First-principles data

At the HSE06 level, Ba2Mg2As2O [I4/mmm] shows a volume of 23.7 Å³/atom.
According to rVV10, trigonal Zr$_{4}$S$_{3}$Se$_{2}$Te$_{3}$ [#156] has a volume of 26.6 Å³/atom.
At the MACE-MPA-0 (machine-learned potential) level, rhombohedral Cu$_{2}$Si [#166] shows a volume of 13.3 Å³/atom.
According to HSE06, NbW2CN2 [Cm] has a volume of 10.3 Å³/atom.
At the PBEsol level, Cd3ZnSe4 [Amm2] shows a volume of 26.6 Å³/atom.
According to r2SCAN+rVV10, γ-molybdenum monocarbide [#187] (+2% biaxial strain in the (0001) plane) has a volume of 10.7 Å³/atom.
According to PBEsol, tetragonal B$_{4}$NAs$_{2}$Bi [#82] has a volume of 12.6 Å³/atom.
At the PBEsol level, orthorhombic tin(IV) sulfide [#61] shows a volume of 21.2 Å³/atom.
At the LDA level, trigonal MgCd$_{2}$S$_{3}$ [#164] shows a volume of 18.3 Å³/atom.
At the HSE06 level, rhombohedral MgSe$_{2}$ [#166] shows a volume of 24.8 Å³/atom.
According to PBEsol, La2Pb2S3OCl2 [Pm] has a volume of 29.3 Å³/atom.
At the SOGGA level, monoclinic Pd$_{4}$AuSn [#12] (-1.5% uniaxial strain along [001]) shows a volume of 15.4 Å³/atom.